| formula | symmetry | case | functional | remark | result |
|---|---|---|---|---|---|
| wurtzite AlN with Sr on 4.17% of the cation sites and Si on 4.17% of the cation sites | - | stress-free, one quasi-random Al44Sr2Si2N48 cell, single domain | HSE06 hybrid DFT | not checked against measurements | stiffness matrix element C11 372 GPa; stiffness matrix element C12 136 GPa; stiffness matrix element C13 110 GPa; stiffness matrix element C33 359 GPa; stiffness matrix element C44 111 GPa |
| pristine α-Al₂O₃(0001) | - | O atom (bonded to N, and to Al of the surface) of intact adsorbed N2O, coverage 0.73 × 10¹⁴ cm⁻² | r2SCAN ΔSCF on r2SCAN+rVV10 geometries | - | O 1s core-level shift excluding final-state screening, relative to the same line of the substrate 5.49 eV |
| formation of CH₃COOH and SiHF(OH)(GeH₃) from CH₃C(O)OOH and SiH₂F(GeH₃) in aqueous solution | - | purely implicit solvation in pure water, undissociated molecules at 1 M | r2SCAN-D4/SMD//B3LYP-D4 | checked against only a few measurements | reaction free energy at 25 °C -430.6 kJ/mol |
| gas-phase reaction Zr(OMe)4 + H2O → Zr(OH)(OMe)3 + MeOH | - | - | r2SCAN-D4//PBE0-D3(BJ) | not checked against measurements; the saddle lies below the separated products; the reactants first form a complex; the barrier from the reactants' complex may be much higher | one-step activation enthalpy at 298 K relative to the separated reactants -18.7 kJ/mol |
| fcc Cu(111) / bcc W(110) junction | - | from bottom to top, interface supercell of 9:7 surface cells, strain no more than 1.3%, close-packed rows 7° off those of the crystal before | r2SCAN meta-GGA | an idealized interface | net Bader charge per unit area of the lower Cu -2.1 e/nm²; net Bader charge per unit area of the upper W 2.1 e/nm² |
| transition structure for PtH(CH₂CHCH₂)₂I formation from Pt(CH₂CHCH₂)₂ and HI by gas-phase oxidative addition | - | singlet pathway | ωB97X-D3(BJ) | - | imag. freq. (abs. value) 203 cm-1; net charge of the first reactant fragment from Hirshfeld population analysis 0.24 e |
| gaseous TeMe2 | - | name: dimethyltellurium | ωB97M-V//ωB97X-D3(BJ) | not checked against measurements | ionisation energy (vertical) 7.81 eV; adiabatic ionisation potential (AIP) 7.78 eV |
| orthorhombic Si₂N₂O | No. 36 | Cr-for-Si substitution (Cr(Si)), most favourable atomic arrangement for each defect charge | DD-r2SCAN | the supercell may bias an open shell's anisotropy; not checked against measurements | lowest of the three principal elastic dipole components, charge -2, Fermi level pinned to the VBM (positive = lattice dilation) 10.2 eV; intermediate principal value of the elastic dipole tensor (positive = expansive) for charge state -2, Fermi level at the VBM 13.1 eV; highest principal component of the elastic dipole tensor, P_max (charge state -2, Fermi level at the valence band maximum, positive for expansion of the host) 23.3 eV |
| a-InGaZnO (In:Ga:Zn = 4:1:1) | - | Ga atom (bonded to 4 O; to 5 O without the defect; 2.38 Å from the defect) at an O vacancy holding two H (charge +2; as one H on metal and a hydroxyl; the missing O was bonded to 3 In and 1 Ga; nearest metals In at 2.2 Å, In at 2.2 Å, In at 2.3 Å, Ga at 2.4 Å and In at 3.1 Å) | LAK on r2SCAN geometries | such values missed their lab check; a learned potential made the glass; the sign means little, as η is near 1 | ⁷¹Ga quadrupole coupling constant (C_Q) 13.1 MHz |
| amorphous HfSiO4 | - | one triplet O2 molecule, at one cell's bottleneck, in a ring of 3 Hf, 4 Si and 7 O atoms, centred 1.56 Å from the nearest atom of the undisturbed glass, closest contact O to O 2.44 Å | PBE0-D3(BJ) on r2SCAN+rVV10 geometries | not checked against measurements; a learned potential made the glass; the search can miss sites where the gas takes an electron or reacts | energy barrier for permeation from the gas phase to the highest saddle point on the most favourable path through the glass 1.80 eV; bottleneck energy of the easiest diffusion path through the glass, relative to the most stable site 2.03 eV |
| Hf_Al defect 4.4 Å beneath the Al/Ir-terminated (110) surface of IrAl | - | - | rev-vdW-DF2 | - | height of Hf relative to the top atomic plane of the clean surface -4.32 Å; Hf off-centering distance 0.07 Å; nearest-neighbor Hf–Ir distance 2.63 Å; nearest-neighbor Hf–Al distance 2.99 Å; Bader charge of the hafnium atom 1.62 e; largest atomic displacement in the host lattice 0.15 Å |
| SiO₂ glass | - | reaction Si-O + NH3 → Si-NH2 + H-O of one molecule with one Si-O bond, for one representative 1.61 Å Si–O bond, attacked Si coordinated by 4 O, leaving O by 2 Si, Si–O–Si angle 158° | r2SCAN on r2SCAN+rVV10 geometries | not checked against measurements; a learned potential made the glass; other bonds change too | energy of the pre-reaction complex relative to the gas-phase molecule and the bare glass -0.41 eV |
| SiH2Cl2 adsorbed on bare anatase TiO2(101) | - | coverage 0.86 per nm², intact | ωB97M-V//r2SCAN+rVV10 | not checked against measurements; at best metastable, as a reacted form is lower in r2SCAN+rVV10 | E_slab+ads − E_slab − E_ads,free -0.79 eV |
| cubic zinc-blende Ga₀.₇₅Sc₀.₂₅N with 8.33% of the cations substituted by La | - | relaxed lattice parameters and positions (zero stress), one Ga₃₂Sc₁₂La₄N₄₈ SQS, no configurational averaging | DFT-LDA | the same calculation in HSE06 missed its lab check | calculated bandgap (counting any defect levels) 1.84 eV |
| cubic GaP | No. 216 | C substituting for P at the (111) coherent twin boundary, rotation twin, q = -1 | HSE06 on r2SCAN geometries (VASP) | not checked against measurements; uncertain by about 0.005 eV from the potential step across the fault | dopant segregation energy at the site closest to the fault plane, taken from the side of the polar fault with the lower dopant energy, negative values meaning segregation is favored 0.033 eV; dopant segregation energy at the most favorable site near the fault, taken from the side of the polar fault with the lower dopant energy, negative values meaning segregation is favored 0.001 eV |
| monoclinic (P21/c) ZrO₂:Si, 6.25% cation substitution, dopants in successive adjacent cation planes perpendicular to the polar phase's c direction | - | relaxed lattice, Zr₃₀Si₂O₆₄ simulation cell | DFT-LDA | - | mean static k value at fixed strain 18.5; lowest principal clamped static permittivity ε^S 15.8; median principal value of the static relative permittivity tensor, constant strain 18.7; highest principal static relative permittivity at constant strain 21.1 |